Computed values

Al₆VGaO₁₂ in R3
functional: DFT (PBEsol)
Al₃GaO₆–Al₃VO₆ mixing energy (R-3 endmembers as reference): 23.40 meV/atom